Compound  Functional  Remark  Reaction energy (each species adsorbed separately) [eV]
formation of 2 carbon adatoms from surface-bound C2 on the ruthenium (10-15) face  rev-vdW-DF2  not checked against measurements  0.15